Computed values

transition-state theory on optB88-vdW//r²SCAN+rVV10 predicts that tris(cyclopentadienyl)lanthanum adsorbed on a full inhibitor layer of (dimethylamino)trimethylsilane (bound by SiMe3(NMe2) + H* → SiC3H9* + C2H7N; 2.8 per nm²) on non-crystalline SiO2 with 4.1 surface OH groups per square nanometer (in-plane cell area 1.45 nm², pressure of the gas 10 Pa) (remark: not checked against measurements; one patch of a glass that a learned potential made; the slab has a lower form; with estimated vibrations) has a log10 of the fractional coverage of physisorbed or chemisorbed intact molecules in equilibrium with the gas at 250 °C, not counting reactions of -3.9.
transition-state theory on optB88-vdW//r²SCAN+rVV10 gives bis(ethylcyclopentadienyl)ruthenium adsorbed on a full inhibitor layer of butanethiol (bound by BuSH → C4H9S* + ½ H2; 6.1 per nm²) on pristine W(110) (in-plane cell area 1.48 nm², pressure of the gas 10 Pa) (remark: not checked against measurements; with estimated vibrations) a log10 of the fractional coverage of physisorbed or chemisorbed intact molecules in equilibrium with the gas at 250 °C, not counting reactions of -9.3.
transition-state theory on rev-vdW-DF2//r²SCAN+rVV10 gives AlCl3 adsorbed on a full inhibitor layer of aniline (bound by aniline → C6H6N* + ½ H2; 5.4 per nm²) on pristine Cu(111) (in-plane cell area 1.48 nm², pressure of the gas 10 Pa) (remark: not checked against measurements; with estimated vibrations) a log10 of the fractional coverage of physisorbed or chemisorbed intact molecules in equilibrium with the gas at 250 °C, not counting reactions of -6.3.
transition-state theory on rev-vdW-DF2//r²SCAN+rVV10 predicts that bis(ethylcyclopentadienyl)ruthenium adsorbed on a full inhibitor layer of butanethiol (bound by BuSH → C4H9S* + ½ H2; 5.0 per nm²) on Mo(110) + (2×1)-O(3-fold hollow) at θ = 1/2 (in-plane cell area 1.82 nm², pressure of the gas 10 Pa) (remark: not checked against measurements; with estimated vibrations) has a log10 of the fractional coverage of physisorbed or chemisorbed intact molecules in equilibrium with the gas at 250 °C, not counting reactions of -8.4.
transition-state theory on optB88-vdW//r²SCAN+rVV10 predicts that tris(tert-butoxy)(hydroxy)silane adsorbed on a full inhibitor layer of aniline (bound by aniline → C6H6N* + ½ H2; 1.9 per nm²), less one molecule per cell, on bare Ru(0001) (1.57 nm² cell, gas at 10 Pa) (remark: not checked against measurements; with estimated vibrations) has a log10 of the fractional coverage of physisorbed or chemisorbed intact molecules in equilibrium with the gas at 250 °C, not counting reactions of 0.0.
transition-state theory on optB88-vdW//r²SCAN+rVV10 gives dicarbonyl(cyclopentadienyl)(ethyl)ruthenium adsorbed on bare TaN(100) (cubic, distorted) (in-plane cell area 1.54 nm², pressure of the gas 10 Pa) (remark: not checked against measurements; a structure isn't fully relaxed; its electronic state is in doubt; the ideal slab's distortion is peculiar to this cell) a log10 of the fractional coverage of physisorbed or chemisorbed intact molecules in equilibrium with the gas at 250 °C, not counting reactions of 0.0.
transition-state theory on optB88-vdW//r²SCAN+rVV10 predicts that MoCl5 adsorbed on a full inhibitor layer of 3-hexyne (bound by hexyne + H* → C6H11*; 2.8 per nm²) on model of the native oxide film on cobalt, wurtzite CoO(0001) with bridging OH at a surface density of 5.7 nm⁻² (in-plane cell area 1.40 nm², pressure of the gas 10 Pa) (remark: not checked against measurements; the adsorbed precursor is ionized, so this holds only at about one per cell; this method nearly closes the oxide's gap; with estimated vibrations) has a log10 of the fractional coverage of physisorbed or chemisorbed intact molecules in equilibrium with the gas at 400 °C, not counting reactions of -4.2.
transition-state theory on rev-vdW-DF2//r²SCAN+rVV10 predicts that HfCl4 adsorbed on a full inhibitor layer of isopropanol (bound by iPrOH + OH* → C3H7O* + H2O; 5.0 per nm²) on non-crystalline HfO2 with 6.7 surface OH groups per square nanometer (in-plane cell area 1.19 nm², pressure of the gas 10 Pa) (remark: not checked against measurements; one patch of a glass that a learned potential made; with estimated vibrations) has a log10 of the fractional coverage of physisorbed or chemisorbed intact molecules in equilibrium with the gas at 250 °C, not counting reactions of -9.6.
transition-state theory on r²SCAN+rVV10 gives H2O adsorbed on a full inhibitor layer of bis(dimethylamino)dimethylsilane (bound by SiMe2(NMe2)2 → SiC6H17N2* + ½ H2; 1.2 per nm²) on pristine Pt(111) (in-plane cell area 1.67 nm², pressure of the gas 10 Pa) (remark: this method missed its lab check on layers' densities and losses) a log10 of the fractional coverage of physisorbed or chemisorbed intact molecules in equilibrium with the gas at 250 °C, not counting reactions of -4.9.
transition-state theory on r²SCAN+rVV10 predicts that MoCl5 adsorbed on a full inhibitor layer of pyridine (bound by pyridine → C5H4N* + H*; 2.0 per nm²) on a-MoO3 with 4.1 OH/nm² (Mo native oxide model) (in-plane cell area 1.46 nm², pressure of the gas 10 Pa) (remark: not checked against measurements; its electronic state is in doubt; one patch of a glass that a learned potential made; with estimated vibrations) has a log10 of the fractional coverage of physisorbed or chemisorbed intact molecules in equilibrium with the gas at 400 °C, not counting reactions of 0.0.
transition-state theory on rev-vdW-DF2//r²SCAN+rVV10 predicts that MoCl5 adsorbed on a full inhibitor layer of diethyl sulfide (bound by Et2S → C2H5S* + C2H5*; 2.2 per nm²), less one molecule per cell, on bare TiN(100) (1.78 nm² cell, gas at 10 Pa) (remark: not checked against measurements; its electronic state is in doubt; with estimated vibrations) has a log10 of the fractional coverage of physisorbed or chemisorbed intact molecules in equilibrium with the gas at 400 °C, not counting reactions of 0.0.
transition-state theory on rev-vdW-DF2//r²SCAN+rVV10 predicts that tricarbonyl(2,3-dimethylbutadiene)ruthenium adsorbed on amorphous Si2N2O with 1.7 NH2, 3.4 OH and 3.4 NH per nm² (1.18 nm² cell, gas at 10 Pa) (remark: not checked against measurements; one patch of a glass that a learned potential made; the slab has a lower form) has a log10 of the fractional coverage of physisorbed or chemisorbed intact molecules in equilibrium with the gas at 250 °C, not counting reactions of -8.9.